DFT results

With binary-encounter-Bethe (BEB) theory on Hartree-Fock orbitals with an ωB97M-V threshold, we obtain for gaseous SiOFBr (name: bromofluorooxosilicon) (remark: not checked against measurements) an electron-impact ionization rate coefficient (Maxwellian electrons, kT = 2 eV) of 8.8e-17 m³/s, an electron-impact ionization rate coefficient (Maxwellian electrons, kT = 3 eV) of 9.7e-16 m³/s, an electron-impact ionization rate coefficient (Maxwellian electrons, kT = 5 eV) of 7.8e-15 m³/s and an electron-impact ionization rate coefficient (Maxwellian electrons, kT = 10 eV) of 4.7e-14 m³/s.

With binary-encounter-Bethe (BEB) theory on Hartree-Fock orbitals with an ωB97M-V threshold, we obtain for gaseous AlH3(NEtMe2) (name: (ethyldimethylamine)trihydridoaluminium (DMEAA)) (remark: not checked against measurements) an electron-impact ionization rate coefficient (Maxwellian electrons, kT = 2 eV) of 5.1e-16 m³/s, an electron-impact ionization rate coefficient (Maxwellian electrons, kT = 3 eV) of 3.9e-15 m³/s, an electron-impact ionization rate coefficient (Maxwellian electrons, kT = 5 eV) of 2.4e-14 m³/s and an electron-impact ionization rate coefficient (Maxwellian electrons, kT = 10 eV) of 1.2e-13 m³/s.

With binary-encounter-Bethe (BEB) theory on Hartree-Fock orbitals with an ωB97M-V threshold, we obtain for gaseous AlH(NH2) (name: amidohydridoaluminium) (remark: not checked against measurements) an electron-impact ionization rate coefficient (Maxwellian electrons, kT = 2 eV) of 5.9e-16 m³/s, an electron-impact ionization rate coefficient (Maxwellian electrons, kT = 3 eV) of 3.2e-15 m³/s, an electron-impact ionization rate coefficient (Maxwellian electrons, kT = 5 eV) of 1.5e-14 m³/s and an electron-impact ionization rate coefficient (Maxwellian electrons, kT = 10 eV) of 5.9e-14 m³/s.

Calculations on gaseous PdMe (name: methylpalladium) with binary-encounter-Bethe (BEB) theory on Hartree-Fock orbitals with an ωB97M-V threshold (remark: not checked against measurements; Hartree-Fock's electronic state may differ from DFT's) yield an electron-impact ionization rate coefficient (Maxwellian electrons, kT = 2 eV) of 4.1e-16 m³/s, an electron-impact ionization rate coefficient (Maxwellian electrons, kT = 3 eV) of 2.7e-15 m³/s, an electron-impact ionization rate coefficient (Maxwellian electrons, kT = 5 eV) of 1.5e-14 m³/s and an electron-impact ionization rate coefficient (Maxwellian electrons, kT = 10 eV) of 7e-14 m³/s.

With binary-encounter-Bethe (BEB) theory on Hartree-Fock orbitals with an ωB97M-V threshold, we obtain for gaseous MoCl2(OEt) (name: dichloro(ethoxo)molybdenum) (remark: not checked against measurements; Hartree-Fock's electronic state may differ from DFT's) an electron-impact ionization rate coefficient (Maxwellian electrons, kT = 2 eV) of 3e-16 m³/s, an electron-impact ionization rate coefficient (Maxwellian electrons, kT = 3 eV) of 2.7e-15 m³/s, an electron-impact ionization rate coefficient (Maxwellian electrons, kT = 5 eV) of 1.9e-14 m³/s and an electron-impact ionization rate coefficient (Maxwellian electrons, kT = 10 eV) of 1.1e-13 m³/s.

Calculations on gaseous InMe2Cl (name: chlorodimethylindium) with binary-encounter-Bethe (BEB) theory on Hartree-Fock orbitals with an ωB97M-V threshold (remark: not checked against measurements) yield an electron-impact ionization rate coefficient (Maxwellian electrons, kT = 2 eV) of 3e-16 m³/s, an electron-impact ionization rate coefficient (Maxwellian electrons, kT = 3 eV) of 2.6e-15 m³/s, an electron-impact ionization rate coefficient (Maxwellian electrons, kT = 5 eV) of 1.7e-14 m³/s and an electron-impact ionization rate coefficient (Maxwellian electrons, kT = 10 eV) of 9.1e-14 m³/s.

With binary-encounter-Bethe (BEB) theory on Hartree-Fock orbitals with an ωB97M-V threshold, we obtain for gaseous RhCl(CO)2 (name: dicarbonylchlororhodium) (remark: not checked against measurements; Hartree-Fock's electronic state may differ from DFT's) an electron-impact ionization rate coefficient (Maxwellian electrons, kT = 2 eV) of 2.9e-16 m³/s, an electron-impact ionization rate coefficient (Maxwellian electrons, kT = 3 eV) of 2.4e-15 m³/s, an electron-impact ionization rate coefficient (Maxwellian electrons, kT = 5 eV) of 1.5e-14 m³/s and an electron-impact ionization rate coefficient (Maxwellian electrons, kT = 10 eV) of 8.1e-14 m³/s.

With binary-encounter-Bethe (BEB) theory on Hartree-Fock orbitals with an ωB97M-V threshold, we obtain for gaseous MoCl3I (name: trichloroiodomolybdenum) (remark: not checked against measurements; its ionization threshold is unsure; Hartree-Fock's electronic state may differ from DFT's) an electron-impact ionization rate coefficient (Maxwellian electrons, kT = 2 eV) of 5.4e-16 m³/s, an electron-impact ionization rate coefficient (Maxwellian electrons, kT = 3 eV) of 4.1e-15 m³/s, an electron-impact ionization rate coefficient (Maxwellian electrons, kT = 5 eV) of 2.6e-14 m³/s and an electron-impact ionization rate coefficient (Maxwellian electrons, kT = 10 eV) of 1.3e-13 m³/s.

With binary-encounter-Bethe (BEB) theory on Hartree-Fock orbitals with an ωB97M-V threshold, we obtain for gaseous InFI (name: fluoroiodoindium) (remark: not checked against measurements) an electron-impact ionization rate coefficient (Maxwellian electrons, kT = 2 eV) of 4.2e-16 m³/s, an electron-impact ionization rate coefficient (Maxwellian electrons, kT = 3 eV) of 3e-15 m³/s, an electron-impact ionization rate coefficient (Maxwellian electrons, kT = 5 eV) of 1.7e-14 m³/s and an electron-impact ionization rate coefficient (Maxwellian electrons, kT = 10 eV) of 7.7e-14 m³/s.

With binary-encounter-Bethe (BEB) theory on Hartree-Fock orbitals with an ωB97M-V threshold, we obtain for gaseous NEt3 (name: triethylamine) (remark: not checked against measurements) an electron-impact ionization rate coefficient (Maxwellian electrons, kT = 2 eV) of 4.9e-16 m³/s, an electron-impact ionization rate coefficient (Maxwellian electrons, kT = 3 eV) of 3.4e-15 m³/s, an electron-impact ionization rate coefficient (Maxwellian electrons, kT = 5 eV) of 2.2e-14 m³/s and an electron-impact ionization rate coefficient (Maxwellian electrons, kT = 10 eV) of 1.2e-13 m³/s.

Calculations on gaseous ZnMe(Me-amd) (name: (N,N'-dimethylacetamidinato)(methyl)zinc) with binary-encounter-Bethe (BEB) theory on Hartree-Fock orbitals with an ωB97M-V threshold (remark: not checked against measurements) yield an electron-impact ionization rate coefficient (Maxwellian electrons, kT = 2 eV) of 7.4e-16 m³/s, an electron-impact ionization rate coefficient (Maxwellian electrons, kT = 3 eV) of 4.6e-15 m³/s, an electron-impact ionization rate coefficient (Maxwellian electrons, kT = 5 eV) of 2.7e-14 m³/s and an electron-impact ionization rate coefficient (Maxwellian electrons, kT = 10 eV) of 1.3e-13 m³/s.

With binary-encounter-Bethe (BEB) theory on Hartree-Fock orbitals with an ωB97M-V threshold, we obtain for gaseous AlMe2Ph (name: dimethyl(phenyl)aluminium) (remark: not checked against measurements) an electron-impact ionization rate coefficient (Maxwellian electrons, kT = 2 eV) of 7.1e-16 m³/s, an electron-impact ionization rate coefficient (Maxwellian electrons, kT = 3 eV) of 5.1e-15 m³/s, an electron-impact ionization rate coefficient (Maxwellian electrons, kT = 5 eV) of 3.1e-14 m³/s and an electron-impact ionization rate coefficient (Maxwellian electrons, kT = 10 eV) of 1.5e-13 m³/s.